{"formula": "Hg3ZnSe2Te2", "sg": "R3m, No. 160", "case": "(11-20) slab, 4.4 Å thick layer", "xc": "HISS", "remark": "doubtful: it includes the strain energy of another functional's geometry", "surface energy [J/m²]": 0.1}
{"formula": "triiron aluminide (Fe3Al)", "sg": "I4/mmm, No. 139", "case": "(1 0 0) slab, 6.0 Å thick layer", "xc": "r²SCAN", "remark": "doubtful: it includes the strain energy of another functional's geometry", "surface energy [J/m²]": 2.2}
{"formula": "Zr2N2S", "sg": "P-3m1, No. 164", "case": "(11-20) slab, 7.2 Å thick layer", "xc": "PET-OMat-S (machine-learned potential)", "surface energy [J/m²]": 1.5}
{"formula": "laurionite-type SrHOI", "case": "(0 1 0) slab, 4.2 Å thick layer", "xc": "HSE12+SOC", "remark": "doubtful: it includes the strain energy of another functional's geometry", "surface energy [J/m²]": 0.2}
{"formula": "Ti3FeN", "sg": "Cmcm, No. 63", "case": "(1 1 0) slab, 11.4 Å thick layer", "xc": "r2SCAN+rVV10", "surface energy [J/m²]": 2.8}
{"formula": "GdAuSn", "sg": "P63mc, No. 186", "case": "(10-10) slab, 12.1 Å thick layer", "xc": "r²SCAN", "surface energy [J/m²]": 1.3}
{"formula": "CoPt2Cu2", "sg": "R3m, No. 160", "case": "(11-20) slab, 6.7 Å thick layer", "xc": "EAM (force field)", "surface energy [J/m²]": 2.5}
{"formula": "Ti2Rh4Ni2B", "sg": "I4/mmm", "case": "(101) surface, 13.2 Å film", "xc": "r2SCAN+rVV10", "surface energy [J/m²]": 2.7}
{"formula": "MoIr", "sg": "P4/mmm", "case": "(110) surface, 9.7 Å film", "xc": "HSE", "remark": "doubtful: it includes the strain energy of another functional's geometry", "surface energy [J/m²]": 3.6}
{"formula": "TiNbGe", "sg": "I4/mmm, No. 139", "case": "(0 0 1) slab, 14.2 Å thick layer", "xc": "r²SCAN", "surface energy [J/m²]": 1.6}
{"formula": "TiSiSb", "sg": "P4/nmm", "case": "(100) surface, 9.0 Å film", "xc": "GGA-PBEsol", "surface energy [J/m²]": 1.6}
{"formula": "Co4NiCu2", "sg": "R-3m, No. 166", "case": "(11-20) slab, 3.7 Å thick layer", "xc": "r²SCAN", "remark": "doubtful: it includes the strain energy of another functional's geometry", "surface energy [J/m²]": 2.3}
{"formula": "ScTe", "sg": "P63/mmc", "case": "(11-20) surface, 6.1 Å film", "xc": "HSE", "remark": "doubtful: it includes the strain energy of another functional's geometry", "surface energy [J/m²]": 0.7}
{"formula": "trimanganese silicide (Mn3Si)", "sg": "Pmmn, No. 59", "case": "(0 0 1) slab, 4.2 Å thick layer", "xc": "HISS", "remark": "doubtful: it includes the strain energy of another functional's geometry", "surface energy [J/m²]": 0.8}
{"formula": "CaMgGa2", "sg": "Fm-3m, No. 225", "case": "(1 1 0) slab, 7.3 Å thick layer", "xc": "PET-OMAD-S (machine-learned potential)", "surface energy [J/m²]": 0.6}
{"formula": "Ca4Zn3In", "sg": "I4/mmm", "case": "(100) surface, 7.8 Å film", "xc": "r2SCAN+D3(BJ)-ATM", "surface energy [J/m²]": 0.9}
{"formula": "TiPtGe2", "sg": "Pmc21, No. 26", "case": "(0 1 0) slab, 12.9 Å thick layer", "xc": "r2SCAN+rVV10", "remark": "doubtful: it includes the strain energy of another functional's geometry", "surface energy [J/m²]": 1.7}
{"formula": "Ti3Pt2NiGe3", "sg": "P3m1, No. 156", "case": "(11-20) slab, 8.2 Å thick layer", "xc": "GGA-PBEsol", "surface energy [J/m²]": 2.2}
{"formula": "InCu3O2", "sg": "Cmce, No. 64", "case": "(1 1 0) slab, 6.9 Å thick layer", "xc": "GGA-PBEsol", "surface energy [J/m²]": 0.6}
{"formula": "MnFeAl", "sg": "I4mm", "case": "(110) surface, 9.4 Å film", "xc": "HSE12", "remark": "doubtful: it includes the strain energy of another functional's geometry", "surface energy [J/m²]": 1.8}
{"formula": "Fe5Pt", "sg": "R-3m", "case": "(11-20) surface, 7.7 Å film", "xc": "MACE-MPA-0 (machine-learned potential)", "remark": "not the ground state", "surface energy [J/m²]": 0.6}
{"formula": "Mg3Ir2RhIn3", "sg": "P-62m, No. 189", "case": "(10-10) slab, 6.6 Å thick layer", "xc": "SCAN+rVV10", "remark": "doubtful: it includes the strain energy of another functional's geometry", "surface energy [J/m²]": 1.6}
{"formula": "Y2IrNi", "sg": "P21/m, No. 11", "case": "(1 0 0) slab, 10.4 Å thick layer", "xc": "HSE", "remark": "doubtful: it includes the strain energy of another functional's geometry", "surface energy [J/m²]": 1.0}
{"formula": "HfPd8Al2", "sg": "Immm, No. 71", "case": "(0 0 1) slab, 12.2 Å thick layer", "xc": "PET-MAD-S 1.6 (machine-learned potential)", "surface energy [J/m²]": 1.6}